Simulation summary

crystal, symmetry, case, method, result
PbCoS2, P4/nmm, spins alternating (110) planes, GGA-PBEsol, electronic density of states near the Fermi level (within about 0.4 eV) 0.568 states/eV per atom; energy relative to the ferromagnetically initialized state -17.91 meV per Co atom
AgCu7, P-6m2, "(10-10) biaxial strain, ε = -1.5%", EAM (force field), mean atomic volume 12.4 Å3/atom
CaRhO6Br, P312, +2.4% biaxial strain in the (0001) plane, BLYP, strain energy 9.968 meV/atom; average of the two in-plane principal stresses (tension taken as positive) 5.003 GPa
LaCaNaBr6, P3, -, HSE03, computed E_gap 4.84 eV